Computed values

- Ag₂NiO₃ (space group Cm): HSE06 computed band gap 1.1 eV
- NF₃·3HF (space group P1): HSE06 computed band gap 9.1 eV
- forsterite (magnesium orthosilicate): DD-r²SCANH computed band gap 9.0 eV [measured: band gap 8.4 eV (forsterite, single crystal)]
- Bi2ZrO4F2 (space group I4/mmm): HSE06 computed band gap 4.0 eV
- HLi₂O₂Sc (space group P3̄m1): r²SCAN computed band gap 3.5 eV
- RhBO3 (space group P63/m): HSE06 computed band gap 2.9 eV
- Ba₂InLiTe₃ (space group P3m1): HSE06 computed band gap 1.9 eV
- Be₂W (space group I4/mmm): r²SCAN computed band gap 0.0 eV
- nitrosonium hexafluorophosphate (space group P2₁2₁2₁): HSE06 computed band gap 4.9 eV
- BH₄N (space group Amm2): HSE06 computed band gap 6.4 eV
- CdZnTeS (space group Pmm2): HSE06 computed band gap 1.4 eV
- MgTa2O4 (space group Pnnm): HSE06 computed band gap 2.4 eV
- S₃SbSc (space group P2₁/m): r²SCAN computed band gap 1.0 eV
- Ba6CoSc2Ta3O18 (space group P-3m1): HSE06 computed band gap 4.1 eV
- palladium dioxide (space group Fd3̄m): HSE06 computed band gap 3.2 eV
- Ga₂HgSe₂Si₆ (space group P3̄m1), start: r²SCAN: GW (G₀W₀@r²SCAN) computed band gap 1.7 eV